Computed values

Within LAK on r²SCAN geometries, a Ga atom (bonded to 4 O; 3.51 Å from the defect) at an O vacancy holding two H (charge +2; as one H on metal and a hydroxyl; the missing O was bonded to 2 In and 2 Ga; nearest metals Ga at 1.9 Å, Ga at 2.4 Å, In at 2.5 Å, In at 3.0 Å and In at 3.4 Å) in non-crystalline In–Ga–Zn oxide with [In]:[Ga]:[Zn] = 2:3:1 (remark: such values missed their lab check; a learned potential made the glass) is found to have a nuclear quadrupole coupling constant C_Q of ⁷¹Ga of 13.6 MHz.
A Ga atom (bonded to 4 O; 3.37 Å from the defect) at interstitial H (charge -1; as H on metal; nearest metals Ga at 1.6 Å, In at 2.5 Å, In at 2.8 Å, In at 3.0 Å and Ga at 3.2 Å) in a-InGaO (In:Ga = 2:1) was studied in LAK on r²SCAN geometries (remark: such values missed their lab check; a learned potential made the glass; usually not the lowest form at this charge), where its nuclear quadrupole coupling constant C_Q of ⁷¹Ga equals 27.6 MHz.